{"formula": "Cd8PtCu3", "sg": "No. 221", "xc": "PET-OMAD-S (machine-learned potential)", "G_H [GPa]": 15.18, "Young's modulus E in the Hill approximation [GPa]": 42.69, "frequency of the highest optical mode at Γ in the computed cell [1/cm]": 177.2, "formation energy referenced to the Fm-3m phases of PtCd2 and CuCd2 [meV per atom]": 5.155, "Poisson's ratio ν_H in the Hill approximation": 0.406, "longitudinal wave velocity of the polycrystalline aggregate [km/s]": 3.278}
{"formula": "CuTa2", "sg": "No. 139", "xc": "HSE06", "mean atomic volume [Å³ per atom]": 16}